Computed values

monoclinic HfO2 [P21/c], Nb on Hf's site next to Y on Hf's site, charge -1, spin 1/2, about C1 symmetry, nucleus: Y with 7 O at 2.17 to 2.36 Å, part of the defect, 3.3 Å from the atom with the most spin
functional: r2SCAN on HSE06 geometries
spin density integrated over the atom's Voronoi cell: 0.000 electrons

Sb_2 cluster on the clean InP(110) surface, non-reacted adsorption configuration
functional: rev-vdW-DF2
remark: the same calculation in r2SCAN+rVV10 missed its lab check
energy of the heaped or upright form relative to the flat-lying form: 1.04 eV